DFT results

## RuNi2Cu in P-6m2, (11-20) facet, 7.7 Å film
DFT-LDA results
work function Φ: 4.94 eV

## TaRuRhGe, (100) slab, about 8 Å thick, with Ir for the outermost Rh
HSE06 hybrid DFT results
work function Φ: 4.79 eV

## Y4Au3Zn in P4/mmm, (1 1 0) facet, 5.0 Å film
r2SCAN meta-GGA results
work function Φ: 3.40 eV

## TiPd4 in I4/m, (001) surface, 3.8 Å film
HSE06 hybrid DFT results
work function Φ: 4.49 eV

## Sn4SSe7, Se-site Cl (ClSe) (site 7 of 7) in a sheet, 1 in 21
HSE06 hybrid DFT results
remark: doubtful
work function Φ: 5.12 eV

## ZrPd4Zn5 in P4/mmm, (1 1 0) facet, 8.7 Å film
DFT (PBEsol) results
work function Φ: 4.57 eV

## Co5Cu2 in Immm, (1 0 0) facet, 3.7 Å film
r2SCAN meta-GGA results
work function Φ: 4.27 eV

## PtPd8Sn2, (001) film, about 12 Å thick (on the ordered crystal's own axes)
HSE06 hybrid DFT results
work function Φ: 4.83 eV

## TiIrPdCu in F-43m, (1 1 0) facet, 6.4 Å film
r2SCAN meta-GGA results
work function Φ: 4.62 eV

## Hf3ZrIn3 in P63/m, (0001) surface, 7.5 Å film
HSE06 hybrid DFT results
work function Φ: 4.24 eV

## Y6Al2C in Fm-3m, (1 1 1) facet, 22.1 Å film
DFT-LDA results
work function Φ: 3.79 eV

## V2W5 in C2/m, (0 0 1) facet, 13.7 Å film
DFT (PBEsol) results
work function Φ: 4.01 eV

## Y5AuTe4 in I4/m, (0 0 1) facet, 9.1 Å film
rMS-RPBEl results
work function Φ: 2.99 eV

## PtAuAg2 in Pmm2, (1 1 0) facet, 4.6 Å film
HSE06 hybrid DFT results
remark: doubtful: the k-mesh, or the interpolation on it, may be too coarse
work function Φ: 5.16 eV

## LaIr2GeP in P4/nmm, (1 0 0) facet, 4.1 Å film
r2SCAN meta-GGA results
work function Φ: 3.85 eV

## Ta4NbW in P4/mmm, (110) surface, 6.9 Å film
r2SCAN meta-GGA results
work function Φ: 4.80 eV

## NiV2Se4 in C2/m, (0 1 0) facet, 6.7 Å film
r2SCAN meta-GGA results
work function Φ: 5.09 eV

## Mn2ZnC in P63/mmc, (10-10) facet, 12.2 Å film
DFT (PBEsol) results
work function Φ: 4.00 eV

## Ba3Ga4Si2 in C2/m, (1 1 0) facet, 8.1 Å film
HSE06 hybrid DFT results
work function Φ: 3.24 eV

## VMo4 in C2/m, (001) surface, 10.7 Å film
r2SCAN meta-GGA results
work function Φ: 3.87 eV

## Co8Sn in I4/mmm, (1 0 1) facet, 9.7 Å film
HSE06 hybrid DFT results
remark: doubtful: the run may have ended in a false, metastable or unconverged electronic or spin state
work function Φ: 3.94 eV

## Hf2Ti2N3 in C2/m, (001) surface, 15.2 Å film
OFR2 results
work function Φ: 3.45 eV

## SiP2, S substituting for P (site 2 of 4) in a sheet, 1 in 32
PBEsol+D3 results
remark: doubtful
work function Φ: 4.33 eV

## MgZnGa in P-6m2, (11-20) facet, 6.5 Å film
r2SCAN+D3(BJ) results
work function Φ: 4.24 eV

## Sr2NiH5 in I4mm, (1 0 0) facet, 7.8 Å film
r2SCAN+rVV10 results
work function Φ: 2.44 eV

## TaGa2Al in I4/mmm, (1 0 0) facet, 3.8 Å film
HSE06 hybrid DFT results
work function Φ: 4.20 eV

## PtAu3 in R-3m, (11-20) surface, 4.3 Å film
DFT-LDA results
work function Φ: 5.35 eV

## HfTa4Si3 in I4/mcm, (1 0 1) facet, 11.3 Å film
HISS results
work function Φ: 4.09 eV

## Sr3Pd2Ge4, (110) slab, about 8 Å thick (on the ordered crystal's own axes)
r2SCAN meta-GGA results
work function Φ: 3.35 eV

## Nb6Mo5Rh in Immm, (001) surface, 13.5 Å film
DFT (PBEsol) results
work function Φ: 4.64 eV

## Ca2Ga3Al, (010) slab, about 9 Å thick (on the ordered crystal's own axes), with In for the outermost Al
HSE06 hybrid DFT results
work function Φ: 3.86 eV

## RhAg2F8 in C2/m, (1 0 0) facet, 4.8 Å film
DFT (PBEsol) results
work function Φ: 7.05 eV